Computed values

At the PET-OMAD-S+D3(BJ) (machine-learned potential) level, Cd2Rb2SSe2 in C2/m shows an arithmetic mean of the Voigt and Reuss shear moduli of 11.40 GPa, an aggregate Young's modulus Y (VRH) of 30.00 GPa, a Poisson's ratio from the Hill-averaged bulk and shear moduli of 0.316, a polycrystalline longitudinal sound velocity of 2.957 km s⁻¹, a transverse sound velocity vt of the polycrystalline aggregate of 1.533 km s⁻¹ and a Debye temperature (elastic) of 167.0 K.
According to HISS+SOC, the AlClHgS (11-20) surface in P3m1 (5.4 Å thick) has an electron affinity of 3.71 eV.
According to HSE, a neutral Mo-site vacancy (V_Mo) in AlMoPd6 in P4/mmm (32 atoms per supercell, pure elements as reference) (remark: doubtful: it includes the strain energy of another functional's geometry) has an energy of formation of 0.28 eV.
According to r2SCAN+SOC, the Mo3Nb2W2 (100) surface in C2/m (14.9 Å thick) has a theoretical bandgap of 0.00 eV.
At the r²SCAN level, a neutral Cu-site vacancy (V_Cu) in CuInSn2 in P4/mmm (32-site supercell) shows a DOS near EF (about ±0.4 eV) of 0.390 states/eV per atom.
According to GGA-PBEsol, the CuIn5 (100) surface in I4/mcm (10.4 Å thick) has an electron work function of 4.05 eV.
According to HSE06+D3(BJ), a neutral native Sb interstitial (Sb_i) in ISbTe in C2/m (36-site supercell) has a theoretical largest energy gap near the Fermi level of 0.665 eV and a theoretical E_LUMO − E_HOMO of 0.000 eV. Experiment gives undoped ISbTe (phase not stated) an optical gap of 1.25 eV (along c, light polarised E parallel to c).
According to r²SCAN, SrAgCu in P-6m2 has a length of lattice vector a of 4.508 Å, a c-axis lattice parameter of 4.151 Å, a theoretical density of 5.888 g/cm3, an average nearest-neighbor distance of 2.845 Å and a shortest interatomic contact of 2.603 Å.
At the AM05 level, Cr3Si-type Nb3Pt shows a DOS near EF (about ±0.4 eV) of 1.114 states/eV per atom.
According to HSE, LaP2Rh2 in I4/mmm has a DOS near EF (about ±0.4 eV) of 0.296 states/eV per atom.
According to HISS, the AgAlCo2 (11-20) surface in P-6m2 (5.3 Å thick) has a theoretical bandgap of 0.00 eV.
At the vdW-DF3-opt1 level, the Al4CuMo (101) surface in P4/mmm (16.9 Å thick) shows a DOS near EF (about ±0.2 eV) of 0.590 states/eV per atom.
According to HSE, Sc substituting for Hg in HgTe in P3221 (1 in 12) (remark: doubtful: it includes the strain energy of another functional's geometry) has a substitution energy of -1.61 eV.
According to r2SCAN+SOC, Ag2HfTa5 in P-4m2 has a DOS near EF (about ±0.4 eV) of 0.953 states/eV per atom.
At the r2SCAN+rVV10 level, a substitutional Ge impurity at the P site (Ge_P) in BaFe2O8P2 in R-3 (1 out of 8) (remark: doubtful: the run may have ended in a false, metastable or unconverged electronic or spin state) shows a maximum atom-resolved spin moment of 3.635 μB.
According to HSE, the BrF2KPb (100) surface in Cmcm (8.9 Å thick) has an average nearest-neighbor distance of 2.568 Å, an extent of the slab's atomic coordinates along the surface normal of 8.785 Å and a shortest interatomic contact of 2.244 Å.
According to M06-2X, Al10As5Bi3In2P4 in P1 has a theoretical bandgap of 3.21 eV.
According to HSE, the anti-Ruddlesden-Popper I2Na4O (100) surface (6.9 Å thick) has a theoretical minimum direct band gap of 3.178 eV.
At the LDA level, the Fe2Si4Zr3 (010) surface in C2/m (3.9 Å thick) (remark: doubtful) shows an electron work function of 3.65 eV.
According to HSE, the Mo3Ta4W4 (100) surface in C2/m (14.3 Å thick) has a theoretical bandgap of 0.00 eV.
According to r²SCAN, a substitutional In impurity at the Sn site (In_Sn) in Cd3MgO8Sn2 in Imm2 (1 out of 4) (remark: doubtful) has a theoretical largest energy gap near the Fermi level of 1.252 eV.
At the LDA level, AsNi5Si in P4/mmm shows a DOS near EF (about ±0.4 eV) of 0.541 states/eV per atom.
According to r²SCAN, a neutral Sn-site vacancy (V_Sn) in GeSi2Sn in Ama2 (32-site supercell) has an average outward relaxation of the first-neighbor shell around the defect of -0.534 Å and a largest host-atom relaxation distance of 1.295 Å.
According to r²SCAN, Ba2Cl2O2Zn in C2/m has a theoretical largest energy gap near the Fermi level of 4.499 eV and a theoretical E_LUMO − E_HOMO of 4.499 eV.
According to r²SCAN, a neutral Pt-site vacancy (V_Pt) (site 2 of 4) in Ga2Pt9Y in P4/mmm (24 atoms per supercell, pure elements as reference) has an energy of formation of 1.03 eV.
According to BEEF-vdW, the CuGaLa (10-10) surface in P-62m (12.2 Å thick) has an electron work function of 3.00 eV.
At the r²SCAN level, a substitutional Ag impurity at the Mg site (Ag_Mg) (site 1 of 2) in clinoenstatite-type GeMgO3 (1 out of 8) shows a total spin magnetic moment of the cell of 1 μB and a maximum atom-resolved spin moment of 0.512 μB.
At the GGA-PBEsol level, a substitutional Mg impurity at the Nb site (Mg_Nb) in CrB-type BNb (1 out of 14) shows a substitution energy of 2.58 eV.
According to r²SCAN, Ag substituting for Ca in CaLa2RuO6 in P21/c (1 in 4) has a length of lattice vector a of 5.675 Å, a unit-cell parameter b of 5.943 Å, a c-axis lattice parameter of 9.896 Å, an average distance from the dopant site to its 6 nearest neighbors of 2.373 Å and a volume change per atom of 0.333 %.
According to HSEsol, NOZr3 in R-3 has a DOS near EF (about ±0.4 eV) of 0.341 states/eV per atom.
At the PET-OMat-S (machine-learned potential) level, a neutral Co-on-Sc antisite in ScCoNiGa in F-43m (32-atom cell, from the pure elements) shows an energy of formation of 1.60 eV.
According to GGA-PBEsol, the DyFe4Si2 (100) surface in P4_2/mnm (7.0 Å thick) has a γ_surf of 2.43 J/m2.